| formula | system | theory | remark | result |
|---|---|---|---|---|
| AlN | Ni_{Al} defect, charge +1, spin 1, about C3v symmetry, nucleus: N with 1 Ni at 1.93 Å and 3 Al at 1.94 Å, 1.93 Å from the atom with the most spin | PBEsol on HSE06 geometries | may be spin-contaminated | ¹⁴N isotropic hyperfine coupling constant 1.71 MHz; dipolar hyperfine coupling T of ¹⁴N (A∥ = A_iso + 2T) -1.56 MHz; ¹⁴N NQCC 4.26 MHz; spin density integrated over the atom's Voronoi cell 0.009 electrons |
| HCHO* dissociation to CH2* + O* at the (100) surface of rhodium | - | r2SCAN+rVV10//rev-vdW-DF2 | not checked against measurements | energy change of the surface reaction, each species adsorbed on its own -0.13 eV |
| Pbca HfO2 with 12.5% Y on the cation sublattice, charge-compensating vacancies on 3.12% of O sites and plane-by-plane dopant filling of adjacent cation planes perpendicular to the polar phase's b axis | supercell of Hf28Y4O62, σij = 0 for all components | r²SCAN | not checked against measurements | energy referenced to the polar Pca21 structure 1.3 meV per formula unit |
| bare Co(0001) | surface Co atom (bonded to 9 Co, and to C and Al of the adsorbate; 0.1 Å above the adsorbate-free surface's top heavy atom) beside intact adsorbed AlEt3, coverage 1.19 per nm² | r2SCAN on r2SCAN+rVV10 geometries | partly dissociated, with a bond stretched by over 18%; at best metastable, as a reacted form is lower | net Bader charge of the cobalt atom in the ground state -0.21 e; Q_Bader of Co (final state, incl. core-hole charge) -0.21 e; local spin moment ms(Co) in the ground state 1.52 μB; site-resolved Co spin moment after core-hole creation 0.36 μB |